## Cr1 La2 O6 V1 (space group P2$_1$/c, monoclinic)
PBE+U results
maximum local spin moment: 2.870 μB